Simulation summary

At the r2SCAN shifted to the HSE06 gap level, SrTiF6 (strontium hexafluorotitanate) (space group R-3m) shows a refractive index in the long-wavelength limit of 1.59, a high-frequency dielectric constant of 2.52, a real refractive index (589 nm) of 1.60, a Δn (long-wavelength limit) of 0.031, a birefringence value (Δn) at λ = 589 nm of 0.032 and an Abbe number (νd) of 55. According to r2SCAN+rVV10 shifted to the HSE06 gap, C15H13ClN4O2 (space group P-1) has a refractive index in the long-wavelength limit of 1.81, a high-frequency dielectric constant of 3.29, a real refractive index (589 nm) of 1.89, a Δn (long-wavelength limit) of 0.407, a birefringence value (Δn) at λ = 589 nm of 0.499 and an Abbe number (νd) of 12.